Simulation summary

cubic ordered Ge0.5Si0.5H (P213) by DFT (r2SCAN) -> volume 15.8 Å³ per atom
hexagonal Hf2Ti2Cu3 (P6/mmm) by DFT (r2SCAN) -> volume 15.6 Å³ per atom